DFT results

DFT (r2SCAN) predicts that La₃Ta₂P₂N₄ (I4/mmm) has a volume of 17.4 Å³/atom. DFT (r2SCAN) predicts that phosphorus dissolved at low concentration in Zr₃InN (Cmcm) has a heat of solution of P of -2.59 eV, a heat of solution of P at saturation of 0.78 eV and a change of volume by one atom of P of -11.9 Å³. r²SCAN+rVV10 predicts that Sr₅Mo₂N₇ (P1̄) has a bulk modulus of 74 GPa. DFT (r2SCAN) predicts that zinc dissolved at low concentration in epsilon-Ag₃Sn has a heat of solution of Zn on Ag's site of 0.18 eV, a heat of solution of Zn on Ag's site at saturation of 0.29 eV, a change of volume by one atom of Zn on Ag's site of -1.7 Å³ and a binding energy of Zn on Ag's site with a vacancy of 0.07 eV. DFT (r2SCAN) gives the (102) surface of Hf5Zr5Ga6 (Amm2) a surface energy of 2.00 J/m2. DFT (r2SCAN) predicts that interstitial Li in SrAl2O4 (P21) (remark: may include the filling of a band) has a binding energy of one added Li atom of -1.15 eV and a voltage for one added Li atom of -1.15 V. r²SCAN+U gives ErMn2O5 (Pbam) (remark: 4f moments left out) a largest atomic moment of 3.27 μB, a magnetisation of 0.00 T and a lead of parallel spins over the best other order of -8 meV per magnetic atom. Measurements on ErMn2O5 (phase not stated) find an ordered moment of 6.9 μB (for Er, 1.5 K, sinusoidal order, neutron diffraction). HSE06 with spin-orbit coupling gives Rb3InBi2 (Ibam) a calculated band gap of 0.12 eV. DFT (r2SCAN) predicts that Zr₄₈Si₁₅Bi (P1) has a formation energy of -0.58 eV/atom. DFT (r2SCAN) gives Ba₃W₂O₉ (R3̄m) a formation energy of -2.92 eV/atom. DFT (r2SCAN) predicts that a BaZn₂O₃(011) slab (Immm) has an ionization potential of 3.28 eV. hybrid DFT (HSE06) predicts that Mg5Te4S (I-4m2) has a calculated least direct gap of 3.06 eV and a calculated band gap with spin-orbit coupling of 2.78 eV. the study of doping limits (r²SCAN, against HSE06's band edges) gives CsTmSiS4 (P212121) a n-type doping limit below the conduction-band bottom of 0.87 eV and a p-type doping limit above the valence-band top of 0.05 eV. DFT (r2SCAN) gives a BaRh₃Si₂(211) slab (Imma) a surface energy of 1.40 J/m2. DFT (r2SCAN) gives Ti₃MnB₄ (Pmmm) a density of 5.16 g/cm³, an energy above competing phases of 17 meV/atom, a cohesive energy of 6.12 eV/atom and a states at Fermi level of 0.25 per eV per atom. r²SCAN+rVV10 gives MgSc₂Te₄ (R3̄m) a density of 5.11 g/cm³ and a cohesive energy of 4.14 eV/atom.